Task: estimate the TASK on r²SCAN+rVV10 geometries result for the W/o-Hf0.5Zr0.5O2/W stack in short circuit ((001)-oriented Pca2_1 film, (110)-oriented metal) (8 cation monolayers, ordered alloy, bcc W epitaxially strained to the film, abrupt interfaces, single domain, cubic fluorite reference for P, H added at the top interface (added atoms per outermost cation = 1/2)) (remark: not checked against measurements; such voltages were far off in lab checks, mostly with the wrong sign).
Answer: built-in voltage (top electron barrier minus bottom, at zero displacement field) 0.04 V

Q: What does RPBE on r²SCAN+rVV10 geometries give for the Ru/o-Hf0.5Zr0.5O2/Ru stack in short circuit ((111)-oriented Pca2_1 film, (0001)-oriented metal) (6 cation planes thick, ordered alloy, hcp Ru strained to fit the film, abrupt single-domain model, polarization counted from cubic fluorite, with Ta in place of all the outermost cations and 1/2 O added for each outermost cation at its top interface) (remark: not checked against measurements; such voltages were far off in lab checks, mostly with the wrong sign)?
A: The built-in voltage (top electron barrier minus bottom, at zero displacement field) is -0.54 V.

Q: What does RPBE on r²SCAN+rVV10 geometries give for a wurtzite Al0.67Sc0.33N(0001) capacitor with short-circuited Pt(111) electrodes (8 cation planes thick, ordered alloy with zigzag chains of the rarer cation, fcc Pt strained to fit the film, abrupt single-domain model, with 1/3 N removed for each outermost cation at its top interface) (remark: not checked against measurements; a band edge may be pinned at the Fermi level; such voltages were far off in lab checks, mostly with the wrong sign)?
A: The built-in voltage (top electron barrier minus bottom, at zero displacement field) is -0.92 V.

Task: estimate the RPBE on r²SCAN+rVV10 geometries result for a shorted metal-ferroelectric-metal structure of Pca2_1 Hf0.5Zr0.5O2(001) with Ti-terminated TiN(111) as top and bottom electrodes (8 cation planes thick, ordered alloy, rock-salt TiN strained to fit the film, abrupt single-domain model, polarization counted from cubic fluorite, with 1/6 O added for each outermost cation at its top interface) (remark: not checked against measurements; sensitive to spin; such voltages were far off in lab checks, mostly with the wrong sign).
Answer: built-in voltage (top electron barrier minus bottom, at zero displacement field) 0.12 V

Q: What does TASK on r²SCAN+rVV10 geometries give for a wurtzite Al0.67Sc0.33N(0001) capacitor with short-circuited Al(111) electrodes (8 cation planes thick, ordered alloy with zigzag chains of the rarer cation, fcc Al strained to fit the film, abrupt single-domain model, with 1 N added for each outermost cation at its top interface) (remark: not checked against measurements; an electrode reconstructed; a band edge is near the Fermi level in r2SCAN+rVV10, so carriers may spill into the film; such voltages were far off in lab checks, mostly with the wrong sign)?
A: The built-in voltage (top electron barrier minus bottom, at zero displacement field) is -0.05 V.

Task: estimate the TASK on r²SCAN+rVV10 geometries result for a wurtzite Al0.67Sc0.33N(0001) film sandwiched between Ti-terminated TiN(111) electrodes under short-circuit conditions (8 cation planes thick, ordered alloy with zigzag chains of the rarer cation, rock-salt TiN strained to fit the film, abrupt single-domain model, with 1/3 N removed for each outermost cation at its top interface) (remark: not checked against measurements; the electrode is strained by up to 5.6%; such voltages were far off in lab checks, mostly with the wrong sign).
Answer: built-in voltage (top electron barrier minus bottom, at zero displacement field) -0.70 V

Task: estimate the RPBE on r²SCAN+rVV10 geometries result for the Mo/o-Hf0.5Zr0.5O2/Mo stack in short circuit ((001)-oriented Pca2_1 film, (110)-oriented metal) (8 cation planes thick, ordered alloy, bcc Mo strained to fit the film, single domain, polarization counted from cubic fluorite, with Si in place of all the outermost cations at its top interface) (remark: not checked against measurements; an interface reacted; such voltages were far off in lab checks, mostly with the wrong sign).
Answer: built-in voltage (top electron barrier minus bottom, at zero displacement field) -0.31 V

Q: What does r²SCAN+rVV10 give for a RhAl(001)/PbTiO3(001)/RhAl(001) capacitor (P4mm film, Rh-terminated electrodes) under short-circuit boundary conditions (16 cation planes thick, ending in TiO2 below and PbO above, CsCl-type RhAl strained to fit the film, abrupt single-domain model) (remark: not checked against measurements; the electrode is strained by up to 7.8%; carriers spilled into the film in r2SCAN+rVV10, so barriers and fields reflect a pinned band edge, not the interface; such voltages were far off in lab checks, mostly with the wrong sign)?
A: The built-in voltage (top electron barrier minus bottom, at zero displacement field) is 0.51 V.

Q: What does LDA on r²SCAN+rVV10 geometries give for an IrAl(001)/PbTiO3(001)/IrAl(001) capacitor (P4mm film, Ir-terminated electrodes) under short-circuit boundary conditions (16 cation planes thick, ending in TiO2 below and PbO above, CsCl-type IrAl strained to fit the film, abrupt single-domain model) (remark: not checked against measurements; the electrode is strained by up to 8.3%; carriers spilled into the film in r2SCAN+rVV10, so barriers and fields reflect a pinned band edge, not the interface; such voltages were far off in lab checks, mostly with the wrong sign)?
A: The built-in voltage (top electron barrier minus bottom, at zero displacement field) is 0.39 V.

Q: What does RPBE on r²SCAN+rVV10 geometries give for a SrRuO3/t-PbTiO3 (P4mm)/SrRuO3 (001) junction with RuO2-terminated electrodes at zero bias (short circuit) (17 cation planes thick, ending in PbO, cubic perovskite SrRuO3 strained to fit the film, abrupt single-domain model, with Ba in place of all the outermost cations at its top interface) (remark: not checked against measurements; carriers spilled into the film in r2SCAN+rVV10, so barriers and fields reflect a pinned band edge, not the interface; sensitive to spin; a band edge is near the Fermi level in r2SCAN+rVV10, so carriers may spill into the film; such voltages were far off in lab checks, mostly with the wrong sign)?
A: The built-in voltage (top electron barrier minus bottom, at zero displacement field) is -0.05 V.

Q: What does LDA on r²SCAN+rVV10 geometries give for a RuAl(001)/BaTiO3(001)/RuAl(001) capacitor (P4mm film, Ru-terminated electrodes) under short-circuit boundary conditions (16 cation planes thick, ending in TiO2 below and BaO above, CsCl-type RuAl strained to fit the film, abrupt single-domain model) (remark: not checked against measurements; the electrode is strained by up to 5.9%; carriers spilled into the film in r2SCAN+rVV10, so barriers and fields reflect a pinned band edge, not the interface; such voltages were far off in lab checks, mostly with the wrong sign)?
A: The built-in voltage (top electron barrier minus bottom, at zero displacement field) is -0.39 V.

Task: estimate the r²SCAN+rVV10 result for a shorted capacitor of wurtzite Al0.67Sc0.33N (0001) on Ti-ended TiN(111) and under Ru(0001) (8 cation planes thick, ordered alloy with zigzag chains of the rarer cation, rock-salt TiN and hcp Ru strained to fit the film, abrupt single-domain model) (remark: not checked against measurements; the bottom electrode is strained by up to 5.6%; such voltages were far off in lab checks, mostly with the wrong sign).
Answer: built-in voltage (top electron barrier minus bottom, at zero displacement field) 0.41 V

Task: estimate the LDA on r²SCAN+rVV10 geometries result for a wurtzite Al0.67Sc0.33N(0001) capacitor with short-circuited Mo(110) electrodes (8 cation planes thick, ordered alloy with zigzag chains of the rarer cation, bcc Mo strained to fit the film, abrupt single-domain model, with 1 N added for each outermost cation at its top interface) (remark: not checked against measurements; an electrode reconstructed; such voltages were far off in lab checks, mostly with the wrong sign).
Answer: built-in voltage (top electron barrier minus bottom, at zero displacement field) 0.81 V

Task: estimate the r²SCAN+rVV10 result for a shorted capacitor of tetragonal (P4mm) BaTiO3 (001) between RuO2-ended SrRuO3(001) electrodes (17 cation planes thick, ending in BaO, cubic perovskite SrRuO3 strained to fit the film, abrupt single-domain model, with Ca in place of all the outermost cations at its top interface) (remark: not checked against measurements; sensitive to spin; a band edge is near the Fermi level in r2SCAN+rVV10, so carriers may spill into the film; such voltages were far off in lab checks, mostly with the wrong sign).
Answer: built-in voltage (top electron barrier minus bottom, at zero displacement field) 0.03 V